First-principles data

DFT-PBEsol run on MgRu2Ge2 (space group I4/mmm) finished: lowest optical phonon at the zone centre (negative if imaginary) = 118.3 cm⁻¹, resistivity from phonons at 300 K (in the basal plane) = 21.57 μΩ cm, resistivity from phonons at 300 K (along c) = 41.34 μΩ cm, electron-phonon coupling constant λ = 0.164, electrons' mean free path at 300 K = 16.54 nm
BLYP run on Cu4TiTe2S2 (space group Fmm2) (remark: doubtful) finished: hole mass (harmonic mean over directions) = 1.061 m_e
PET-OMat-S (machine-learned potential) run on Ti2Mo2C3 (space group C2/m) finished: lowest optical phonon at the zone centre (negative if imaginary) = 179.7 cm⁻¹
DFT-PBEsol run on VHfTaC3 (space group P-3m1) finished: formation energy = -0.7 eV per atom